PBEsol+D3(BJ) gives monoclinic CsAuSe3(001) surface (C2/c) (14.1 Å thick) an ionization potential of 4.89 eV.
DFT (LDA) predicts that an arsenic atom occupying a selenium lattice site (site 4 of 4) in hexagonal VMo2NbSe8 (P-6m2) (site fraction 1/24) (remark: doubtful) has a density of states within about 0.4 eV of the Fermi level of 0.408 states/eV per atom, a spin polarisation near the Fermi level of -5.38 % and a net spin moment of the cell of 1.917 μB.